Simulation summary

r²SCAN+rVV10 predicts that lone Na adatom on a suspended 1H-MoS2 sheet, one layer thick, with a 21.8° tilt boundary of pentagons and heptagons with S-S bonds (at the relaxed adatom position) (remark: the spin state depends on the k-mesh) has a Hirshfeld spin moment of Na of 0.00 Bohr magnetons and a net spin moment of 3 Bohr magnetons.
r²SCAN+rVV10 predicts that individual Na atom on a free-standing 1H-WSe2 monolayer in which O occupies one Se site of the upper Se plane (adatom site after deposition from below) (remark: the spin state depends on the k-mesh) has a Hirshfeld spin moment of Na of 0.00 Bohr magnetons and a net spin moment of 1 Bohr magnetons.
r²SCAN+rVV10 predicts that one Na atom on free-standing graphene with a divacancy whose 4 rim atoms each carry one H (where it lands) (remark: the spin state depends on the k-mesh) has a Hirshfeld spin moment of Na of 0.01 Bohr magnetons and a net spin moment of 0.94 Bohr magnetons.
r²SCAN+rVV10 predicts that individual Na atom on a free-standing 1H-WS2 monolayer in which O occupies one S site of the upper S plane (adatom site after deposition from below) (remark: the spin state depends on the k-mesh) has a Hirshfeld spin moment of Na of 0.00 Bohr magnetons and a net spin moment of 1 Bohr magnetons.